* amorphous In-Ga-Zn-O (In:Ga:Zn = 3:1:1), In atom (neighbours O at 2.09, 2.10, 2.28 and 2.29 Å; H at 1.91 Å; nearest metal Ga at 3.19 Å; 1.91 Å from the defect) at an O vacancy holding one H (charge +1; as H on metal; the missing O was bonded to 4 In; nearest metals In at 2.1 Å, In at 2.2 Å, In at 2.6 Å, In at 2.6 Å and In at 3.7 Å): DFT (r2SCAN) (remark: such values missed their lab check, which had only other elements; a learned potential made the glass) C_Q(¹¹⁵In) -276 MHz, ηQ 0.78
* missing O atom near the interface of Al-doped HfO2/SiO2 on an Si(001) substrate, 0.2 Å into the amorphous HfO2 from interface 3, the second interface of SiO2 with HfO2, total charge +1, reaction: H in the O vacancy → the vacancy + H on a nearby anion: DFT (r2SCAN) (remark: one path at one site in one model; an end point may not be fully relaxed; not checked against measurements) energy barrier from the initial state to the transition state 2.15 eV